Computed values

vdW-DF2 gives HfNbSnS6 (space group R3, no. 146) a formation energy of -1.20 eV/atom.
DFT-r2SCAN gives Na3In2GaO6 (space group P-31m, no. 162) (uniaxially strained by +2% along [0001], zero transverse strain) an energy relative to the unstrained cell of 3.249 meV/atom and a uniaxial stress, positive in tension of 4.285 GPa.
HISS gives KLiMg3O4 (space group Cm, no. 8) a bulk modulus of 85 GPa.
r²SCAN+D3(BJ) predicts that Hf3ZrS2Se4Te2 (space group Cm, no. 8) has a density of 6.585 g/cm³, a mean distance to the nearest neighbour of 2.638 Å, a lattice constant a of 12.86 Å, a lattice constant b of 7.571 Å, a lattice constant c of 9.101 Å and a β of the conventional cell of 134.1 °.
DFT-PBEsol gives Mg2HgZn2Se5 (space group R3m) (+2% uniaxial strain along [11-20]) a lowest optical phonon at the zone centre (negative if imaginary) of 20.18 cm⁻¹.
PET-OMat-S (machine-learned potential) predicts that WVGe2Si2 (space group Amm2, no. 38) has a shear modulus (Hill average) of 124.8 GPa, a Young's modulus (Hill average) of 299.6 GPa, a Poisson's ratio (Hill average) of 0.200, a longitudinal speed of sound in a polycrystal of 6.269 km/s, a transverse speed of sound in a polycrystal of 3.838 km/s and an elastic Debye temperature of 520.4 K.
PET-OMAD-S (machine-learned potential) gives Li3YAs2 (space group P-3m1) a formation energy of -1.02 eV/atom.
DFT-PBEsol gives MnPd2In (space group Fm-3m, no. 225) ((001)-plane biaxial strain: -1.5%) (remark: without LO-TO splitting) a highest zone-center phonon frequency of 191 cm-1.
EAM (force field) predicts that Pt3Ag2Cu (space group P-3m1, no. 164) has a bulk modulus of 183 GPa.
DFT-HSE06 predicts that In3Ga2P2As3 (space group R3m, no. 160) has a mean electron effective mass of 0.06 m_e.
DFT-HSE06 gives HgZn3SeTe2S (space group Pm, no. 6) a formation energy of -0.61 eV/atom.
DFT-PBEsol gives Cu2PS4 (space group I-42m, no. 121) ((001)-plane biaxial strain: +1.2%) a density of states within about 0.2 eV of the Fermi level of 0.889 states/eV per atom, an energy relative to the unstrained cell of 0.419 meV/atom and a mean in-plane stress, positive in tension of 0.265 GPa.